Q: What does a fit to the RPA's screening (on r2SCAN's bands) give for Hg2SiTe4 (I-4)?
A: The inverse screening radius is 1.16 Å⁻¹.

Task: estimate the a fit to the RPA's screening (on r2SCAN's bands) result for NaCaP (P-62m).
Answer: inverse screening radius 1.17 Å⁻¹

Q: What does a fit to the RPA's screening (on r2SCAN's bands) give for zinc selenocyanate (I-4)?
A: The inverse screening radius is 1.19 Å⁻¹.

Task: estimate the a fit to the RPA's screening (on r2SCAN's bands) result for RbSmSe2 (R-3m).
Answer: inverse screening radius 1.18 Å⁻¹

Q: What does a fit to the RPA's screening (on r2SCAN's bands) give for ThCdAsN (P4/nmm)?
A: The inverse screening radius is 1.32 Å⁻¹.

Q: What does a fit to the RPA's screening (on r2SCAN's bands) give for Cs2LiAlP2 (Ibam)?
A: The inverse screening radius is 1.17 Å⁻¹.

Q: What does a fit to the RPA's screening (on r2SCAN's bands) give for Na5BrCl4 (R-3m)?
A: The inverse screening radius is 1.23 Å⁻¹.

Task: estimate the a fit to the RPA's screening (on r2SCAN's bands) result for KNa2BP2 (C2/m).
Answer: inverse screening radius 1.09 Å⁻¹

Q: What does a fit to the RPA's screening (on r2SCAN's bands) give for zinc-blende ZnS (F-43m)?
A: The inverse screening radius is 1.28 Å⁻¹.

Task: estimate the a fit to the RPA's screening (on r2SCAN's bands) result for InSn2Br5 (I4/mcm).
Answer: inverse screening radius 1.17 Å⁻¹

Task: estimate the a fit to the RPA's screening (on r2SCAN's bands) result for CaZn2N2 (P-3m1).
Answer: inverse screening radius 1.41 Å⁻¹

Q: What does a fit to the RPA's screening (on r2SCAN's bands) give for Zn5Sb2Br4 (C2)?
A: The inverse screening radius is 1.14 Å⁻¹.

Task: estimate the a fit to the RPA's screening (on r2SCAN's bands) result for Tl2I3Br (I4mm).
Answer: inverse screening radius 1.10 Å⁻¹

Task: estimate the a fit to the RPA's screening (on r2SCAN's bands) result for LiBO2 (I-42d).
Answer: inverse screening radius 1.54 Å⁻¹

Task: estimate the a fit to the RPA's screening (on r2SCAN's bands) result for CuGaI4 (I-4).
Answer: inverse screening radius 1.16 Å⁻¹

Q: What does a fit to the RPA's screening (on r2SCAN's bands) give for germanium dioxide (I-42d)?
A: The inverse screening radius is 1.31 Å⁻¹.

Q: What does a fit to the RPA's screening (on r2SCAN's bands) give for Rb3Tl2Cl5 (P4/mmm)?
A: The inverse screening radius is 1.25 Å⁻¹.

Task: estimate the a fit to the RPA's screening (on r2SCAN's bands) result for Cs2NaBAs2 (Immm).
Answer: inverse screening radius 1.07 Å⁻¹

Q: What does a fit to the RPA's screening (on r2SCAN's bands) give for KCd4P3 (R-3m)?
A: The inverse screening radius is 1.20 Å⁻¹.

Task: estimate the a fit to the RPA's screening (on r2SCAN's bands) result for rhombohedral lanthanum gallate.
Answer: inverse screening radius 1.50 Å⁻¹

Q: What does a fit to the RPA's screening (on r2SCAN's bands) give for 1T-zirconium diselenide?
A: The inverse screening radius is 1.22 Å⁻¹.

Task: estimate the a fit to the RPA's screening (on r2SCAN's bands) result for Ba2CdSe3 (Pnma).
Answer: inverse screening radius 1.20 Å⁻¹

Q: What does a fit to the RPA's screening (on r2SCAN's bands) give for ordered NaI0.75Br0.25 (Pm-3m)?
A: The inverse screening radius is 1.14 Å⁻¹.

Task: estimate the a fit to the RPA's screening (on r2SCAN's bands) result for Mg2TaN3 (C2/m).
Answer: inverse screening radius 1.42 Å⁻¹